crystal	symmetry	system	method	remark	result	observed
tetragonal As4GeSnZn2	I-4, No. 82	Sn-site In (In_Sn), 1 of 5 replaced	hybrid DFT (HSE06)	-	theoretical widest DOS gap near the Fermi level E_F 0.808 eV; theoretical energy gap between occupied and unoccupied states 0.000 eV	-
monoclinic Br6Ge2Pb	C2/m, No. 12	2D form, 3 layers thick	DFT (r2SCAN)	-	theoretical lowest direct band-gap energy E_dir 2.694 eV	-
Ba2Cu3BiO6	P4/mmm	(101) surface, 11.0 Å film	DFT (r2SCAN)	-	surface energy σ 0.8 J/m^2	-
orthorhombic MnTi2V2	Fmmm, No. 69	-	DFT (PBEsol)	-	mean atomic volume 14 A^3/atom	-
monoclinic FeNb4Ta	C2/m, No. 12	-	PET-OMat-S (machine-learned potential)	-	mean atomic volume 17 A^3/atom	-
rhombohedral STeZn2 (11-20)	R3m, No. 160	thickness t = 8.1 Å	HSE06@PBE	-	theoretical electronic band gap 2.7 eV	bulk ZnS0.5Te0.5 (alloy): band gap 2.36 eV
orthorhombic Cd3S2Te3Zn2 (100)	Imm2, No. 44	thickness t = 8.6 Å	DFT (r2SCAN)	-	electron affinity (EA) 3.8 eV	-
tetragonal F2OSb2Sr2Ti2	I4/mmm, No. 139	Sb-site Sn (Sn_Sb), 1 of 8 replaced	DFT (PBEsol)	-	density of states N(E) averaged over approximately E_F ± 0.4 eV 0.344 states/eV per atom	-
orthorhombic Al2Au2Zn (100)	Pmmn, No. 59	thickness t = 10.7 Å	hybrid DFT (HSE06)	-	density of states N(E) averaged over approximately E_F ± 0.2 eV 0.240 states/eV per atom	-
Sc3IrRh2Sn3	P-62m	(10-10) surface, 19.2 Å film	rev-vdW-DF2	-	theoretical electronic band gap 0.0 eV	-
tetragonal Ag3BiSe4	I-42m, No. 121	-	r2SCAN+SOC	-	density of states N(E) averaged over approximately E_F ± 0.4 eV 0.531 states/eV per atom	-
rhombohedral PdPu2Zn3	R-3m, No. 166	-	DFT (r2SCAN)	not the ground state; doubtful: it includes the strain energy of another functional's geometry	E_form -0.4 eV per atom	-
tetragonal HfPd2Zr3 (110)	P4mm, No. 99	thickness t = 9.3 Å	hybrid DFT (HSE06)	-	theoretical electronic band gap 0.0 eV	-
orthorhombic F3Yb (010)	Pnma, No. 62	thickness t = 16.9 Å	SCAN+rVV10	4f levels left out	electron affinity (EA) 1.7 eV	-
Si4CGe3	I-42m	(100) surface, 13.1 Å film	hybrid DFT (HSE06)	-	electron affinity (EA) 4.6 eV	-
tetragonal Si2Ti2V (100)	P4/mbm, No. 127	thickness t = 6.4 Å	DFT (r2SCAN)	-	magnetic moment 0.6 Bohr magnetons per atom	-